Computed values

- gas-phase dissociative ionization e⁻ + YH(NMe2)2 → YH(NMe2)⁺ + NMe2 + 2 e⁻: B2GP-PLYP-D3(BJ)//ωB97X-D3(BJ) (remark: not checked against measurements) 0 K thermochemical threshold energy 9.31 eV
- gas-phase dissociative ionization e⁻ + BMe2(hfac) → BMe(hfac)⁺ + CH3 + 2 e⁻, hfac: hexafluoroacetylacetonato: r2SCAN-D4//ωB97X-D3(BJ) (remark: not checked against measurements) 0 K thermochemical threshold energy 9.10 eV
- gas-phase dissociative ionization e⁻ + NbF5(NCMe) → NbF4(NCMe)⁺ + F + 2 e⁻, NCMe: acetonitrile: PBE0-D3(BJ)//ωB97X-D3(BJ) (remark: not checked against measurements) 0 K thermochemical threshold energy 11.96 eV
- the gas-phase ion-pair formation e⁻ + Te(OH)(OtBu) → Te(OH)⁻ + OtBu⁺ (rearranged) + e⁻: PBE0-D3(BJ)//ωB97X-D3(BJ) (remark: not checked against measurements) 0 K thermochemical threshold energy 6.50 eV
- gas-phase ion-pair formation e⁻ + MgCp2(NH3) → MgCp2⁻ + NH3⁺ + e⁻: ωB97M-V//ωB97X-D3(BJ) (remark: not checked against measurements) 0 K thermochemical threshold energy 10.91 eV
- gas-phase dissociative ionization e⁻ + MgCp(CF3) → Mg(CF3)⁺ + Cp + 2 e⁻: B2GP-PLYP-D3(BJ)//ωB97X-D3(BJ) (remark: not checked against measurements) 0 K thermochemical threshold energy 11.20 eV
- the gas-phase dissociative ionization e⁻ + SiCl3(iPr-amd) → SiCl3⁺ + iPr-amd + 2 e⁻, iPr-amd: N,N'-diisopropylacetamidinato: PBE0-D3(BJ)//ωB97X-D3(BJ) (remark: not checked against measurements) 0 K thermochemical threshold energy 12.09 eV
- gas-phase dissociative electron attachment e⁻ + Y(vinyl)3 → Y(vinyl)2⁻ + C2H3: r2SCAN-D4//ωB97X-D3(BJ) (remark: not checked against measurements) 0 K thermochemical threshold energy 2.79 eV
- gas-phase ion-pair formation e⁻ + SiCl(NMe2)3 → SiCl(NMe2)2⁻ + NMe2⁺ (rearranged) + e⁻: r2SCAN-D4//ωB97X-D3(BJ) (remark: not checked against measurements) 0 K thermochemical threshold energy 8.35 eV
- gas-phase ion-pair formation e⁻ + WO2(NMe2)2 → WO2(NMe2)⁻ + NMe2⁺ (rearranged) + e⁻: B2GP-PLYP-D3(BJ)//ωB97X-D3(BJ) (remark: not checked against measurements) 0 K thermochemical threshold energy 8.04 eV
- the gas-phase ion-pair formation e⁻ + SiCl2(SMe) → SiCl2⁻ + SMe⁺ (rearranged) + e⁻: ωB97M-V//ωB97X-D3(BJ) (remark: not checked against measurements) 0 K thermochemical threshold energy 8.54 eV
- Pd(O2CH)⁺ + O2CH⁻ channel in the electron-impact ion-pair dissociation of gas-phase Pd(O2CH)2: CCSD(T)//ωB97X-D3(BJ) (remark: not checked against measurements; spin-contaminated) 0 K thermochemical threshold energy 9.06 eV
- gas-phase e⁻ + WF6(OC4H8) → [WF6]⁺ + OC4H8 + 2 e⁻, thf: tetrahydrofuran: B2GP-PLYP-D3(BJ)//ωB97X-D3(BJ) (remark: not checked against measurements) 0 K thermochemical threshold energy 14.06 eV
- gas-phase dissociative ionization e⁻ + GaH2(hmds) → GaH(hmds) + H⁺ + 2 e⁻, hmds: bis(trimethylsilyl)amido: r2SCAN-D4//ωB97X-D3(BJ) (remark: not checked against measurements) 0 K thermochemical threshold energy 16.85 eV
- the gas-phase dissociative ionization e⁻ + PtCl2(PMe3) → PtCl(PMe3)⁺ + Cl + 2 e⁻: ωB97M-V//ωB97X-D3(BJ) (remark: not checked against measurements) 0 K thermochemical threshold energy 10.97 eV
- gas-phase ion-pair formation e⁻ + Sb(SMe)3 → Sb(SMe)2⁺ + SMe⁻ + e⁻: r2SCAN-D4//ωB97X-D3(BJ) (remark: not checked against measurements) 0 K thermochemical threshold energy 7.39 eV
- dissociative ionization of gaseous SbH2(NiPr2) to SbH2⁺ + NiPr2 + 2e⁻ by electron impact: B2GP-PLYP-D3(BJ)//ωB97X-D3(BJ) (remark: not checked against measurements) 0 K thermochemical threshold energy 10.61 eV
- gas-phase dissociative ionization e⁻ + AsH2(NMe2) → AsH2 + NMe2⁺ (rearranged) + 2 e⁻: r2SCAN-D4//ωB97X-D3(BJ) (remark: not checked against measurements) 0 K thermochemical threshold energy 8.01 eV
- gas-phase dissociative ionization e⁻ + Se(NEtMe)2 → Se(NEtMe)⁺ + NEtMe + 2 e⁻: r2SCAN-D4//ωB97X-D3(BJ) (remark: not checked against measurements) 0 K thermochemical threshold energy 9.10 eV
- the gas-phase ion-pair formation e⁻ + Se(OiPr)2 → Se(OiPr)⁻ + OiPr⁺ (rearranged) + e⁻: ωB97M-V//ωB97X-D3(BJ) (remark: not checked against measurements) 0 K thermochemical threshold energy 6.21 eV
- gas-phase dissociative electron attachment e⁻ + P(NH2)(OtBu)2 → P(NH2)(OtBu) + OtBu⁻: ωB97M-V//ωB97X-D3(BJ) (remark: not checked against measurements) 0 K thermochemical threshold energy 2.14 eV
- gas-phase dissociative electron attachment e⁻ + Zr(SiMe3)(OMe)3 → Zr(SiMe3)(OMe)2⁻ + OCH3: PBE0-D3(BJ)//ωB97X-D3(BJ) (remark: not checked against measurements; a ground state's spin is unsure) 0 K thermochemical threshold energy 4.47 eV
- the gas-phase dissociative electron attachment e⁻ + CrO2Et2 → Cr(O)Et2⁻ + O: CCSD(T)//ωB97X-D3(BJ) (remark: not checked against measurements; a large triples correction) 0 K thermochemical threshold energy 4.31 eV
- gas-phase dissociative electron attachment e⁻ + Hf(vinyl)4 → Hf(vinyl)3 + C2H3⁻: CCSD(T)//ωB97X-D3(BJ) (remark: not checked against measurements) 0 K thermochemical threshold energy 3.04 eV
- gas-phase dissociative ionization e⁻ + BCl(NMe2) → BCl + NMe2⁺ (rearranged) + 2 e⁻: ωB97M-V//ωB97X-D3(BJ) (remark: not checked against measurements) 0 K thermochemical threshold energy 9.31 eV
- dissociative ionization of gaseous Cr(CO)4(PF3) to Cr(CO)3(PF3)⁺ + CO + 2e⁻ by electron impact: PBE0-D3(BJ)//ωB97X-D3(BJ) (remark: not checked against measurements; a ground state's spin is unsure) 0 K thermochemical threshold energy 8.67 eV
- dissociative ionization of gaseous Cr(C6H6)(CO)2 to Cr(C6H6)(CO)⁺ + CO + 2e⁻ by electron impact: B2GP-PLYP-D3(BJ)//ωB97X-D3(BJ) (remark: not checked against measurements; a ground state's spin is unsure; spin-contaminated) 0 K thermochemical threshold energy 6.55 eV
- gas-phase ion-pair formation e⁻ + SiCl2(NMe2) → SiCl2⁻ + NMe2⁺ (rearranged) + e⁻: B2GP-PLYP-D3(BJ)//ωB97X-D3(BJ) (remark: not checked against measurements) 0 K thermochemical threshold energy 6.90 eV
- the gas-phase dissociative ionization e⁻ + Mo(C2Me2)(CO)5 → Mo(C2Me2)(CO)4 + CO⁺ + 2 e⁻, C2Me2: 2-butyne: ωB97M-V//ωB97X-D3(BJ) (remark: not checked against measurements) 0 K thermochemical threshold energy 15.05 eV
- the gas-phase ion-pair formation e⁻ + MnCp(CO)2(PH3) → Mn(CO)2(PH3)⁺ + Cp⁻ + e⁻: r2SCAN-D4//ωB97X-D3(BJ) (remark: not checked against measurements; the double hybrid and the other functionals disagree) 0 K thermochemical threshold energy 9.35 eV
- gas-phase ion-pair formation e⁻ + Ru(CO)(tBu-dad) → Ru(tBu-dad)⁻ + CO⁺ + e⁻, tBu-dad: 1,4-di-tert-butyl-1,4-diazabutadiene: PBE0-D3(BJ)//ωB97X-D3(BJ) (remark: not checked against measurements; a ground state's spin is unsure) 0 K thermochemical threshold energy 15.99 eV
- the gas-phase dissociative ionization e⁻ + CoCp(NCMe) → CoCp + MeCN⁺ + 2 e⁻, NCMe: acetonitrile: B2GP-PLYP-D3(BJ)//ωB97X-D3(BJ) (remark: not checked against measurements; a ground state's spin is unsure; spin-contaminated) 0 K thermochemical threshold energy 12.99 eV